Relaxed structures from a DFT study of Cl on O's site in amorphous In-Zn oxide (In:Zn = 1:5)

They can include metastable forms and reference structures, such as a clean host or a free molecule. Learned potentials proposed many of the starting structures, and made any amorphous part.

A periodic cell (In12O78Zn60), relaxed in r2SCAN:
150
Lattice="12.3083 0 0 0 12.3083 0 0 0 12.3083" pbc="T T T"
O 10.89 3.22 0.044
Zn 6.773 0.433 0.14
O 5.609 7.376 0.059
Zn 10.28 7.747 0.242
O 0.589 0.486 0.295
O 9.855 5.841 0.321
Zn 7.607 6.608 0.29
Zn 6.366 3.469 0.5
Zn 9.345 2.138 0.702
O 0.792 5.575 0.758
O 2.955 8.004 0.972
Zn 11.353 11.872 1.05
O 3.247 1.596 1.22
O 4.926 4.477 1.408
O 4.678 10.402 1.417
O 7.775 2.854 1.624
In 11.295 4.923 1.563
Zn 4.815 8.255 1.716
In 1.684 9.599 1.85
O 8.553 10.441 1.874
O 6.559 0.161 2.045
Zn 1.598 0.84 1.956
O 10.191 0.857 1.971
In 2.356 6.265 2.021
Zn 6.596 10.447 2.041
O 7.502 6.215 2.211
O 10.369 7.9 2.218
Zn 3.741 3.184 2.317
O 12.102 10.5 2.275
Zn 10.271 9.761 2.58
In 4.485 12.284 2.633
Zn 8.22 4.475 2.66
O 2.491 11.424 2.729
O 10.049 3.845 2.869
O 2.344 4.365 2.869
Zn 5.64 5.552 2.928
O 6.322 8.75 2.943
Zn 8.794 12.141 2.931
Zn 8.118 7.847 3.001
O 4.183 6.813 3.139
O 1.361 7.914 3.142
Zn 6.808 2.093 3.177
Zn 10.95 2.05 3.307
O 4.855 1.95 3.431
O 0.42 1.159 3.518
O 11.871 5.602 3.622
Zn 11.809 7.588 3.701
O 6.67 4.183 3.92
Zn 11.996 11.581 3.905
O 10.129 11.058 4.121
O 8.074 1.029 4.312
Zn 1.159 4.707 4.319
Zn 2.87 7.49 4.491
Zn 5.486 9.226 4.608
Zn 2.66 10.903 4.629
O 5.42 11.231 4.558
Zn 10.463 4.634 4.659
O 8.602 8.332 4.751
O 3.485 9.229 5.027
O 10.741 2.659 5.163
O 3.279 0.545 5.324
Zn 4.612 2.07 5.327
Zn 7.028 12.061 5.347
O 0.919 11.353 5.374
In 1.357 1.172 5.49
O 1.994 6.107 5.532
O 11.568 8.537 5.475
O 1.33 3.312 5.684
In 9.792 9.778 5.74
Zn 9.066 1.896 5.751
Zn 6.468 4.274 5.806
Zn 8.223 7.014 6.004
O 9.804 5.709 6.106
O 4.536 3.738 6.393
Zn 4.583 11.821 6.38
O 5.871 1.018 6.454
Zn 2.764 4.586 6.519
O 5.709 8.539 6.48
O 8.065 10.85 6.515
Zn 11.946 2.888 6.637
O 7.927 3.24 6.594
Zn 0.36 9.908 6.583
Zn 10.881 7.218 6.781
O 7.031 5.838 6.887
Zn 3.814 9.022 7.009
Zn 1.687 7.208 7.166
Zn 7.212 9.33 7.319
O 11.12 10.903 7.297
Zn 5.48 6.772 7.476
O 9.224 8.309 7.467
O 1.846 9.146 7.531
O 9.138 1.113 7.606
O 0.69 1.392 7.579
Zn 7.171 1.701 7.746
O 3.576 6.952 7.664
In 8.903 4.645 7.793
Zn 9.362 11.559 7.905
O 10.929 3.75 7.981
O 12.294 6.754 7.974
O 4.078 10.943 7.993
Zn 4.752 3.115 8.219
O 2.062 4.412 8.394
Zn 0.14 4.85 8.443
Zn 12.157 12.146 8.504
Zn 1.816 2.44 8.835
Zn 10.183 2.133 8.916
O 6.426 3.41 8.984
Zn 2.544 10.196 9.07
Zn 4.563 0.131 9.23
O 6.505 0.466 9.248
O 3.664 1.895 9.155
O 6.995 9.096 9.246
Zn 3.396 5.874 9.348
O 8.823 6.046 9.464
O 5.412 6.404 9.497
In 9.077 8.311 9.619
O 9.099 10.695 9.62
O 0.883 11.016 9.728
O 8.914 3.325 9.77
Zn 6.906 5.139 9.784
Zn 7.169 11.068 9.786
Zn 0.046 7.118 9.925
O 11.22 0.92 9.979
Zn 7.228 2.157 10.338
O 11.939 5.168 10.328
O 1.931 6.812 10.41
In 5.604 8.241 10.491
O 3.857 9.402 10.503
O 11.042 8.257 10.696
O 1.509 2.678 10.835
Zn 9.762 12.181 10.783
In 9.957 4.702 10.909
Zn 11.93 9.995 10.986
O 3.567 12.221 11.024
O 3.592 4.531 11.062
In 1.493 4.787 11.283
In 3.61 2.114 11.421
Zn 2.464 8.346 11.449
Zn 1.72 11.717 11.422
Zn 12.12 1.929 11.492
O 8.448 1.064 11.589
O 5.72 1.988 11.725
O 6.952 4.989 11.7
O 8.468 8.223 11.725
O 6.666 10.854 11.687
Zn 4.59 10.782 11.859
Zn 4.935 5.54 12.033
O 10.45 10.807 12.015
O 1.298 9.843 12.09
Zn 8.519 10.118 12.256

A periodic cell (In12O78Zn60), relaxed in r2SCAN:
150
Lattice="12.3083 0 0 0 12.3083 0 0 0 12.3083" pbc="T T T"
O 5.857 7.221 -0.001
Zn 8.375 10.091 0.021
O 9.836 5.933 0.173
Zn 7.721 6.466 0.219
O 0.586 0.442 0.272
Zn 6.428 3.504 0.364
O 3.295 7.146 0.508
Zn 9.279 1.999 0.609
O 0.689 5.523 0.848
Zn 11.332 11.829 1.017
O 3.186 1.699 1.29
O 5.024 4.455 1.341
O 4.006 9.929 1.353
O 7.763 2.765 1.579
Zn 4.881 8.119 1.587
O 6.264 12.282 1.68
In 11.128 5.677 1.784
In 1.882 9.787 1.808
Zn 1.511 0.956 1.939
O 8.643 10.463 1.909
O 10.242 0.87 1.96
In 2.343 6.175 2.023
O 10.252 7.826 1.959
O 7.577 6.142 2.173
O 12.203 10.502 2.235
Zn 3.851 3.24 2.357
Zn 6.735 10.566 2.437
In 4.419 0.033 2.545
Zn 8.264 4.386 2.595
Zn 10.443 9.614 2.554
O 10.154 4.051 2.784
O 6.379 8.714 2.794
O 2.474 11.648 2.798
Zn 5.754 5.54 2.876
Zn 8.2 7.831 2.862
O 1.606 8.001 2.936
O 2.436 4.352 2.966
Zn 9.03 12.087 3.044
O 4.294 6.792 3.101
Zn 6.86 2.092 3.161
Zn 10.987 2.22 3.159
O 4.929 1.929 3.376
O 0.384 1.22 3.526
O 11.928 5.753 3.777
O 6.719 4.125 3.883
Zn 12.106 11.564 3.878
O 10.277 10.928 4.097
O 5.622 11.139 4.097
O 8.027 0.92 4.253
Zn 0.286 7.508 4.32
Zn 1.198 4.708 4.35
Zn 3.106 7.547 4.422
Zn 5.503 9.16 4.483
Zn 10.452 4.677 4.659
O 8.64 8.29 4.655
Zn 2.786 11.054 4.666
O 3.542 9.346 4.943
O 10.679 2.695 5.062
Zn 4.685 2.081 5.242
O 1.823 6.425 5.343
Zn 6.861 11.981 5.335
O 3.297 0.598 5.389
O 0.989 11.365 5.387
In 1.344 1.22 5.459
O 11.688 8.545 5.629
Zn 9.016 1.89 5.658
O 1.324 3.377 5.727
In 9.828 9.7 5.715
Zn 6.431 4.289 5.766
Zn 8.208 6.977 5.91
O 9.767 5.698 6.109
O 4.522 3.702 6.286
O 5.846 0.964 6.426
O 5.594 8.496 6.424
O 8.042 10.786 6.41
Zn 11.877 2.868 6.562
O 7.858 3.2 6.559
Zn 2.766 4.602 6.623
Zn 0.457 9.931 6.643
O 6.968 5.866 6.809
Zn 10.877 7.154 6.833
Zn 3.915 9.438 6.891
Zn 4.141 0.227 7.089
Zn 1.784 7.195 7.205
Zn 7.168 9.273 7.184
O 11.129 10.838 7.277
O 9.228 8.281 7.369
O 9.127 1.055 7.479
O 0.611 1.343 7.499
O 3.496 6.269 7.508
Zn 5.371 6.738 7.456
O 2.021 9.109 7.512
Zn 7.183 1.645 7.69
In 8.835 4.612 7.774
Zn 9.341 11.513 7.811
O 10.879 3.705 7.911
O 0.045 6.656 7.918
Zn 4.726 3.061 8.124
O 4.072 10.97 8.162
O 1.972 4.218 8.451
Zn 0.094 4.748 8.46
Zn 12.141 12.081 8.459
O 3.622 1.574 8.608
Zn 10.182 2.06 8.826
Zn 1.79 2.297 8.804
O 6.29 3.477 8.991
O 6.944 9.051 9.093
O 6.521 0.454 9.233
Zn 2.578 10.083 9.166
Zn 3.343 5.662 9.4
O 8.758 6.043 9.383
O 5.317 6.436 9.493
In 9.025 8.301 9.501
O 9.055 10.656 9.52
Zn 4.648 0.124 9.576
O 8.847 3.225 9.569
O 0.904 10.966 9.715
Zn 7.135 10.988 9.682
Zn 6.801 5.197 9.815
O 11.177 0.802 9.88
Zn 12.266 7.01 9.865
Zn 7.229 2.211 10.256
O 11.804 5.091 10.318
O 1.838 6.677 10.322
In 5.701 8.248 10.527
O 11.025 8.282 10.52
O 3.841 9.267 10.521
Zn 9.721 12.085 10.726
O 1.508 2.557 10.807
In 9.762 4.556 10.934
Zn 11.947 9.955 10.964
O 3.463 4.434 11.143
O 3.563 12.25 11.184
In 1.31 4.728 11.326
Zn 12.053 1.832 11.398
Zn 2.436 8.163 11.428
Zn 1.699 11.672 11.402
O 8.354 0.938 11.495
O 6.481 10.673 11.549
O 5.645 2.02 11.609
In 3.534 2.201 11.579
O 7.467 4.738 11.578
O 8.384 8.289 11.573
Zn 4.479 10.607 11.937
O 10.442 10.745 11.989
O 10.696 2.993 12.075
O 1.347 9.699 12.064
Zn 6.629 0.348 12.184
Zn 4.547 5.709 12.197
Zn 10.203 7.858 12.291

A periodic cell (In12O78Zn60), relaxed in r2SCAN:
150
Lattice="12.3083 0 0 0 12.3083 0 0 0 12.3083" pbc="T T T"
Zn 6.726 0.514 0.002
Zn 10.216 7.778 0.062
Zn 7.644 6.573 0.226
O 0.606 0.442 0.27
O 9.986 5.866 0.292
Zn 6.446 3.602 0.368
O 3.207 6.995 0.46
Zn 9.314 2.061 0.672
O 0.932 5.063 0.772
Zn 11.348 11.839 0.992
O 5.681 11.899 1.213
O 3.833 9.71 1.263
O 3.184 1.74 1.352
O 5.017 4.487 1.351
In 11.336 4.829 1.462
O 7.723 2.761 1.595
Zn 4.801 8.048 1.562
In 1.802 9.739 1.788
O 8.47 10.754 1.796
Zn 1.508 0.929 1.944
O 9.907 8.111 1.923
O 10.275 0.879 1.951
In 2.32 6.077 2.028
O 7.516 6.164 2.145
Zn 6.612 10.543 2.294
O 12.171 10.53 2.254
Zn 3.867 3.277 2.382
Zn 8.282 4.481 2.522
Zn 10.323 9.8 2.492
In 4.373 0.156 2.672
O 6.329 8.702 2.739
O 10.07 3.845 2.819
Zn 8.166 7.878 2.834
O 2.471 11.618 2.759
Zn 5.725 5.588 2.896
O 1.515 7.922 2.86
Zn 8.972 12.189 3.027
O 2.539 4.367 3.148
O 4.245 6.805 3.112
Zn 10.976 2.085 3.292
Zn 6.944 2.335 3.347
O 5.026 1.997 3.404
O 0.413 1.193 3.564
O 11.953 5.57 3.555
O 6.765 4.246 3.949
Zn 12.08 11.547 3.912
O 5.673 11.196 3.983
O 10.208 11.007 4.088
Zn 0.127 7.396 4.169
O 8.036 1.003 4.283
Zn 1.209 4.716 4.441
Zn 2.989 7.57 4.373
Zn 5.489 9.151 4.422
Zn 10.489 4.673 4.593
Zn 2.718 11.011 4.614
O 8.473 8.337 4.684
O 3.543 9.348 4.89
O 10.716 2.681 5.133
O 3.317 0.583 5.309
Zn 4.698 2.085 5.279
O 1.677 6.498 5.311
Zn 6.887 11.97 5.288
O 0.978 11.348 5.403
In 1.359 1.199 5.49
O 11.632 8.521 5.514
Zn 9.052 1.904 5.728
In 9.794 9.683 5.657
O 1.36 3.357 5.799
Zn 6.408 4.298 5.839
Zn 8.213 6.951 5.896
O 9.776 5.673 6.056
O 5.856 0.907 6.408
O 4.548 3.66 6.363
O 5.575 8.511 6.376
O 8.051 10.808 6.394
Zn 11.912 2.86 6.626
O 7.822 3.157 6.612
Zn 0.426 9.866 6.609
Zn 2.781 4.496 6.751
Zn 10.873 7.155 6.798
O 6.991 5.865 6.854
Zn 3.89 9.432 6.851
Zn 4.132 0.203 7.043
Zn 7.169 9.267 7.12
Zn 1.773 7.162 7.173
O 11.145 10.821 7.262
Zn 5.383 6.794 7.44
O 9.266 8.277 7.35
O 9.146 1.035 7.525
O 0.616 1.312 7.522
O 3.498 6.223 7.463
O 2.01 9.085 7.477
Zn 7.192 1.538 7.686
In 8.811 4.604 7.775
Zn 9.37 11.475 7.798
O 10.836 3.701 7.916
O 0.021 6.687 7.918
O 4.048 10.961 8.127
Zn 4.781 3.037 8.229
Zn 0.02 4.789 8.443
O 1.878 4.202 8.533
Zn 12.13 12.064 8.487
O 3.641 1.55 8.551
Zn 1.811 2.256 8.82
Zn 10.183 2.062 8.863
O 6.316 3.592 9.043
O 7.002 9.054 9.016
Zn 2.558 10.04 9.155
O 6.509 0.475 9.272
Zn 3.464 5.814 9.4
O 8.788 6.043 9.369
O 5.354 6.593 9.464
In 9.041 8.302 9.484
O 9.087 10.688 9.538
Zn 4.617 0.057 9.557
O 8.881 3.229 9.651
O 0.885 10.948 9.709
Zn 7.158 10.996 9.66
Zn 6.792 5.322 9.839
Zn 12.299 7.038 9.875
O 11.197 0.851 9.951
Zn 7.217 2.275 10.252
O 11.816 5.109 10.33
O 1.885 6.723 10.266
O 3.808 9.332 10.519
O 11.005 8.241 10.559
In 5.73 8.432 10.562
O 1.563 2.507 10.809
Zn 9.73 12.101 10.759
In 9.745 4.665 10.917
O 3.599 4.403 10.999
Zn 11.912 9.928 10.967
In 1.456 4.694 11.102
O 3.557 12.287 11.185
O 6.482 10.413 11.429
Zn 1.713 11.628 11.394
Zn 12.095 1.879 11.452
Zn 2.498 8.203 11.463
O 8.392 0.994 11.554
O 5.691 2.095 11.638
In 3.572 2.172 11.62
O 7.507 4.834 11.593
O 8.396 8.214 11.553
O 1.276 9.682 12.045
O 10.425 10.743 12.001
Zn 4.545 5.693 12.149
Zn 4.561 10.747 12.119
O 10.806 3.132 12.272
O 5.784 7.241 12.273
Zn 8.378 10.032 12.297

A periodic cell (ClIn12O77Zn60, charge +1), relaxed in r2SCAN:
150
Lattice="12.3083 0 0 0 12.3083 0 0 0 12.3083" pbc="T T T"
Zn 4.682 10.954 0.001
O 9.909 5.985 0.174
Zn 7.695 6.532 0.196
O 0.614 0.433 0.263
Zn 6.772 0.78 0.336
Zn 6.395 3.639 0.396
O 3.19 6.902 0.459
Zn 9.323 2.04 0.638
Cl 0.676 4.763 0.909
O 3.776 9.585 0.986
Zn 11.349 11.846 0.993
O 3.214 1.719 1.43
O 5.018 4.537 1.435
O 5.73 11.962 1.393
Zn 4.892 8.08 1.536
O 7.656 2.625 1.599
In 1.799 9.754 1.778
O 8.571 10.638 1.848
Zn 1.527 0.903 1.928
O 10.287 0.905 1.966
In 10.87 5.8 1.967
O 10.15 7.911 1.968
O 7.613 6.153 2.149
In 2.541 6.142 2.178
O 12.166 10.517 2.256
Zn 3.867 3.288 2.412
Zn 6.726 10.607 2.424
Zn 8.203 4.365 2.541
Zn 10.362 9.71 2.523
O 6.366 8.745 2.733
O 2.521 11.556 2.744
O 10.059 4.043 2.843
In 4.384 0.186 2.886
Zn 5.788 5.623 2.919
Zn 8.157 7.86 2.867
O 1.58 7.95 2.897
Zn 9.038 12.185 3.054
Zn 11.026 2.245 3.17
O 4.357 6.902 3.179
O 2.608 4.429 3.261
Zn 6.931 2.3 3.431
O 0.415 1.23 3.511
O 5.015 2.058 3.496
O 11.863 5.756 3.827
Zn 12.045 11.613 3.876
O 6.764 4.244 3.962
O 10.22 10.972 4.085
O 5.726 11.192 4.066
O 8.054 0.978 4.295
Zn 0.259 7.54 4.298
Zn 1.176 4.753 4.463
Zn 3.095 7.596 4.493
Zn 5.538 9.161 4.452
Zn 2.634 10.967 4.633
Zn 10.407 4.628 4.745
O 8.562 8.332 4.658
O 3.59 9.39 4.909
O 10.71 2.67 5.072
O 3.331 0.58 5.25
O 1.756 6.509 5.328
In 1.377 1.247 5.425
Zn 4.644 2.183 5.365
O 0.932 11.402 5.377
Zn 6.906 12.02 5.374
O 11.639 8.577 5.587
Zn 9.064 1.897 5.743
In 9.792 9.73 5.703
O 1.334 3.386 5.798
Zn 6.389 4.312 5.855
Zn 8.212 6.991 5.914
O 9.745 5.703 6.149
O 5.834 0.974 6.416
O 4.506 3.761 6.432
O 5.6 8.516 6.379
O 8.044 10.819 6.421
Zn 11.889 2.809 6.604
O 7.826 3.187 6.57
Zn 0.397 9.955 6.627
O 6.992 5.879 6.839
Zn 10.839 7.199 6.82
Zn 2.763 4.615 6.857
Zn 3.924 9.45 6.88
Zn 4.138 0.198 7.019
Zn 1.696 7.239 7.154
Zn 7.153 9.302 7.169
O 9.213 8.304 7.35
O 11.082 10.839 7.27
O 0.597 1.27 7.444
Zn 5.42 6.786 7.447
O 1.99 9.145 7.406
O 9.092 1.051 7.53
O 3.477 6.4 7.498
Zn 7.149 1.647 7.715
In 8.764 4.607 7.815
O 10.774 3.646 7.863
O 12.304 6.71 7.921
Zn 9.315 11.508 7.859
O 4.037 10.979 8.146
Zn 4.707 3.092 8.309
Zn 12.196 4.807 8.344
O 3.625 1.542 8.507
O 1.749 4.137 8.495
Zn 12.1 12.065 8.459
Zn 1.775 2.154 8.75
Zn 10.139 2.049 8.89
O 6.321 3.54 9.029
O 6.983 9.111 9.053
Zn 2.523 10.035 9.118
O 6.488 0.495 9.268
O 8.787 6.049 9.412
Zn 3.486 6.866 9.398
O 5.459 6.621 9.475
In 8.995 8.303 9.48
Zn 4.608 0.095 9.554
O 8.83 3.228 9.63
O 9.053 10.694 9.586
O 0.897 10.966 9.687
Zn 7.13 11.048 9.72
O 11.175 0.793 9.9
Zn 6.788 5.257 9.877
Zn 12.239 7.003 9.909
O 3.711 8.812 10.125
Zn 7.205 2.214 10.292
O 11.852 5.072 10.276
O 1.813 6.739 10.342
O 10.983 8.295 10.49
In 5.784 8.449 10.634
O 1.577 2.389 10.723
In 1.628 4.607 10.662
Zn 9.735 12.1 10.788
In 9.816 4.584 10.938
Zn 11.91 9.966 10.915
O 3.612 4.214 11.177
O 3.59 12.234 11.214
Zn 12.101 1.865 11.395
Zn 1.714 11.642 11.378
O 6.401 10.387 11.47
O 8.343 0.909 11.592
O 7.51 4.778 11.625
Zn 2.51 8.264 11.615
O 8.35 8.285 11.579
In 3.552 2.127 11.687
O 5.684 2.103 11.691
O 10.68 2.967 12.025
O 1.249 9.706 12.037
O 10.431 10.713 12.026
Zn 4.531 5.634 12.111
O 5.795 7.176 12.294
Zn 10.184 7.919 12.268
Zn 8.319 10.124 12.284

A periodic cell (ClIn12O77Zn60, charge +1), relaxed in HSE06:
150
Lattice="12.3083 0 0 0 12.3083 0 0 0 12.3083" pbc="T T T"
O 9.903 5.958 0.18
Zn 7.676 6.524 0.193
O 0.612 0.442 0.266
Zn 6.762 0.802 0.336
Zn 6.392 3.637 0.389
O 3.182 6.913 0.469
Zn 9.324 2.034 0.639
Cl 0.66 4.827 0.893
O 3.77 9.598 1.002
Zn 11.353 11.85 0.994
O 3.211 1.723 1.422
O 5.022 4.532 1.433
O 5.732 11.963 1.385
Zn 4.885 8.086 1.539
O 7.65 2.627 1.596
In 1.803 9.76 1.778
Zn 1.529 0.903 1.931
O 8.565 10.622 1.859
O 10.286 0.906 1.974
In 10.861 5.794 1.969
O 10.166 7.894 1.966
In 2.526 6.168 2.18
O 7.605 6.158 2.15
O 12.175 10.519 2.25
Zn 3.861 3.292 2.405
Zn 6.714 10.601 2.419
Zn 8.191 4.368 2.542
Zn 10.372 9.698 2.517
O 2.537 11.562 2.744
O 10.046 4.057 2.848
O 6.354 8.748 2.753
In 4.39 0.189 2.859
Zn 5.781 5.62 2.913
Zn 8.144 7.859 2.883
O 1.583 7.969 2.904
Zn 9.055 12.169 3.063
Zn 11.024 2.248 3.174
O 2.583 4.44 3.216
O 4.343 6.895 3.173
Zn 6.92 2.295 3.424
O 0.419 1.228 3.52
O 5.001 2.047 3.491
O 11.862 5.748 3.819
Zn 12.052 11.605 3.874
O 6.754 4.236 3.961
O 10.231 10.951 4.087
O 5.716 11.211 4.058
O 8.054 0.975 4.288
Zn 0.259 7.521 4.301
Zn 1.184 4.746 4.453
Zn 3.095 7.61 4.487
Zn 5.533 9.188 4.468
Zn 2.656 10.989 4.633
Zn 10.412 4.63 4.747
O 8.581 8.318 4.667
O 3.589 9.398 4.925
O 10.707 2.672 5.071
O 3.32 0.588 5.278
O 1.763 6.504 5.322
In 1.375 1.24 5.426
Zn 4.638 2.172 5.362
O 0.942 11.402 5.367
Zn 6.904 12.028 5.371
O 11.635 8.572 5.585
Zn 9.059 1.897 5.741
In 9.791 9.721 5.701
O 1.331 3.375 5.786
Zn 6.406 4.317 5.86
Zn 8.232 6.983 5.933
O 9.758 5.701 6.162
O 5.839 0.983 6.421
O 4.508 3.759 6.424
O 5.609 8.533 6.393
O 8.049 10.81 6.407
Zn 11.89 2.799 6.598
O 7.848 3.204 6.574
Zn 0.394 9.956 6.607
Zn 2.769 4.625 6.846
O 6.992 5.882 6.845
Zn 10.841 7.209 6.832
Zn 3.924 9.452 6.89
Zn 4.144 0.211 7.036
Zn 1.692 7.244 7.146
Zn 7.166 9.307 7.19
O 11.083 10.843 7.261
O 0.603 1.266 7.435
O 9.217 8.312 7.365
O 1.985 9.147 7.405
O 9.085 1.049 7.528
O 3.477 6.412 7.491
Zn 5.427 6.798 7.452
Zn 7.152 1.66 7.72
In 8.792 4.605 7.815
Zn 9.315 11.502 7.845
O 10.789 3.645 7.859
O -0.001 6.706 7.923
O 4.035 10.985 8.15
Zn 4.71 3.093 8.29
Zn 12.205 4.807 8.351
O 3.63 1.546 8.516
O 1.759 4.139 8.489
Zn 12.1 12.064 8.463
Zn 1.782 2.159 8.741
Zn 10.131 2.053 8.88
O 6.332 3.51 9.015
O 6.993 9.092 9.071
Zn 2.52 10.04 9.109
O 6.488 0.485 9.275
O 8.8 6.042 9.401
Zn 3.487 6.867 9.389
O 5.459 6.614 9.478
In 8.994 8.294 9.489
Zn 4.606 0.104 9.563
O 8.837 3.241 9.632
O 9.049 10.699 9.579
O 0.894 10.964 9.697
Zn 7.134 11.041 9.742
O 11.171 0.8 9.891
Zn 6.797 5.239 9.853
Zn 12.241 6.99 9.908
O 3.71 8.809 10.123
Zn 7.206 2.203 10.296
O 11.859 5.06 10.279
O 1.818 6.727 10.341
O 10.984 8.285 10.491
In 5.775 8.44 10.627
O 1.579 2.397 10.719
In 1.633 4.604 10.651
Zn 9.734 12.103 10.777
In 9.822 4.577 10.94
Zn 11.907 9.956 10.927
O 3.594 4.211 11.196
O 3.585 12.242 11.221
Zn 12.101 1.87 11.387
Zn 1.709 11.645 11.381
O 6.395 10.363 11.474
O 8.34 0.906 11.597
O 7.494 4.781 11.614
Zn 2.506 8.261 11.608
O 8.363 8.275 11.579
In 3.542 2.133 11.691
O 5.666 2.107 11.688
O 10.676 2.967 12.024
O 1.251 9.704 12.048
O 10.429 10.726 12.024
Zn 4.515 5.639 12.133
O 5.785 7.19 12.289
Zn 10.182 7.881 12.263
Zn 8.33 10.109 12.29
Zn 4.68 10.95 12.305

A periodic cell (In12O78Zn60), relaxed in HSE06:
150
Lattice="12.3083 0 0 0 12.3083 0 0 0 12.3083" pbc="T T T"
Zn 10.204 7.761 0.061
Zn 7.617 6.569 0.217
O 0.606 0.453 0.27
O 10.002 5.852 0.284
Zn 6.447 3.591 0.365
O 3.191 6.975 0.461
Zn 9.309 2.051 0.676
O 0.92 5.067 0.785
Zn 11.353 11.848 0.989
O 3.803 9.686 1.239
O 5.662 11.892 1.21
O 3.184 1.75 1.347
O 5.028 4.486 1.348
In 11.333 4.819 1.456
O 7.725 2.769 1.598
Zn 4.797 8.048 1.568
In 1.794 9.74 1.784
O 8.46 10.758 1.802
Zn 1.515 0.923 1.945
O 9.893 8.123 1.916
O 10.277 0.88 1.961
In 2.307 6.09 2.03
O 7.518 6.17 2.139
O 12.178 10.538 2.252
Zn 6.604 10.55 2.298
Zn 3.867 3.286 2.372
Zn 8.28 4.483 2.516
Zn 10.326 9.805 2.482
In 4.38 0.172 2.663
O 6.322 8.713 2.75
O 2.495 11.619 2.747
O 10.077 3.857 2.815
Zn 8.16 7.881 2.842
Zn 5.731 5.589 2.889
O 1.513 7.931 2.856
Zn 8.986 12.183 3.036
O 2.543 4.386 3.13
O 4.243 6.804 3.107
Zn 10.984 2.095 3.291
Zn 6.943 2.339 3.345
O 5.021 1.998 3.402
O 0.419 1.193 3.571
O 11.956 5.566 3.556
Zn 12.077 11.549 3.911
O 6.77 4.248 3.952
O 5.668 11.217 3.983
O 10.212 10.99 4.094
Zn 0.136 7.386 4.175
O 8.038 1.005 4.283
Zn 1.219 4.715 4.43
Zn 2.994 7.581 4.363
Zn 5.489 9.172 4.432
Zn 10.499 4.672 4.595
Zn 2.726 11.025 4.605
O 8.48 8.323 4.697
O 3.544 9.358 4.894
O 10.716 2.684 5.131
O 3.309 0.591 5.322
Zn 4.693 2.081 5.276
O 1.687 6.501 5.305
Zn 6.888 11.984 5.293
O 0.984 11.352 5.393
In 1.36 1.195 5.488
O 11.622 8.515 5.514
Zn 9.055 1.905 5.732
In 9.787 9.671 5.653
O 1.36 3.348 5.781
Zn 6.428 4.302 5.846
Zn 8.232 6.937 5.912
O 9.789 5.67 6.069
O 5.859 0.921 6.415
O 4.555 3.661 6.358
O 5.579 8.522 6.388
O 8.054 10.797 6.386
Zn 11.918 2.857 6.62
O 7.847 3.173 6.62
Zn 0.421 9.869 6.591
Zn 2.788 4.501 6.738
Zn 10.874 7.163 6.812
O 6.99 5.868 6.864
Zn 3.887 9.436 6.852
Zn 4.135 0.217 7.051
Zn 7.178 9.263 7.137
Zn 1.769 7.165 7.17
O 11.145 10.825 7.255
Zn 5.383 6.797 7.446
O 9.264 8.283 7.367
O 9.141 1.032 7.528
O 0.623 1.311 7.508
O 3.497 6.229 7.463
O 2.005 9.086 7.47
Zn 7.196 1.551 7.695
In 8.842 4.6 7.778
Zn 9.369 11.467 7.787
O 10.855 3.699 7.917
O 0.022 6.682 7.924
O 4.043 10.968 8.122
Zn 4.784 3.032 8.214
O 1.892 4.199 8.512
Zn 0.035 4.788 8.46
Zn 12.131 12.067 8.486
O 3.643 1.55 8.556
Zn 1.819 2.263 8.816
Zn 10.179 2.065 8.857
O 6.328 3.556 9.033
O 7.004 9.038 9.034
Zn 2.553 10.047 9.142
O 6.508 0.465 9.281
Zn 3.448 5.821 9.399
O 8.803 6.032 9.362
O 5.353 6.581 9.472
In 9.036 8.296 9.493
O 9.083 10.689 9.534
Zn 4.611 0.063 9.56
O 8.892 3.237 9.659
O 0.883 10.948 9.711
Zn 7.162 10.986 9.674
Zn 6.797 5.298 9.818
O 11.194 0.855 9.947
Zn 12.291 7.024 9.88
Zn 7.224 2.266 10.264
O 11.827 5.095 10.343
O 1.877 6.716 10.283
O 3.806 9.321 10.504
O 10.999 8.238 10.553
In 5.716 8.426 10.555
O 1.567 2.522 10.81
Zn 9.729 12.102 10.752
In 9.748 4.664 10.918
O 3.585 4.394 11.01
Zn 11.906 9.921 10.969
In 1.46 4.703 11.128
O 3.55 12.291 11.19
Zn 12.097 1.887 11.444
O 6.474 10.411 11.434
Zn 1.704 11.629 11.394
Zn 2.505 8.205 11.475
O 8.382 0.984 11.561
O 5.673 2.091 11.637
In 3.563 2.173 11.624
O 7.5 4.832 11.585
O 8.397 8.208 11.551
O 10.425 10.752 12.002
O 1.268 9.681 12.051
Zn 4.548 10.737 12.118
Zn 4.537 5.69 12.159
Zn 6.694 0.492 12.276
O 10.801 3.13 12.275
O 5.769 7.255 12.264
Zn 8.382 10.023 12.305
